GeSc4Se7 [P-3m1], +0.75% uniaxial strain along [11-20] | MGGAC | theoretical Eg 1.46 eV